Computed values

With r²SCAN+rVV10, we obtain for Sc2Ti2Sn2N (I4/mmm) an average DOS within approximately ±0.2 eV of the Fermi level of 0.726 states/eV per atom.
With DFT-r2SCAN, we obtain for W2IrRh (100) (I4/mmm) (slab thickness = 7.7 Å) an average DOS within approximately ±0.2 eV of the Fermi level of 0.914 states/eV per atom.